Calculated properties

compound & space group & functional & reflectance (λ = 450 nm) [%] & reflectance (λ = 550 nm) [%] & reflectance (λ = 633 nm) [%] & reflectance (λ = 650 nm) [%] \\
\hline
L12 Pt$_3$Pb & Pm$\bar{3}$m & r²SCAN & 63 & 68 & 59 & 57 \\